First-principles data

| compound | symmetry | case | functional | cubic anharmonicity of the forces at classical thermal amplitudes as a percentage of the harmonic term | 100 × τ$_{4ph}$⁻¹/τ$_{total}$⁻¹ for heat-carrying modes | percent of lattice heat conduction due to interband phonon tunneling |
|---|---|---|---|---|---|---|
| SrHo$_{2}$S$_{4}$ | Pnma | T = 300 K | r²SCAN | 18 | 7 | 7 |